Computed values

A zinc–nitrogen defect pair (Zn_In–N_O) in bixbyite indium sesquioxide (spin-1 defect with charge +2, at the indium site surrounded by 6 oxygen atoms at an average of 2.19 Å, symmetry close to C1) was studied in DD-PBE0 on HSE06 geometries, where its net spin on all the In atoms equals 0.05 electrons, its net spin on all the N atoms equals 1.21 electrons, its net spin on all the O atoms equals 0.71 electrons and its net spin on all the Zn atoms equals 0.03 electrons.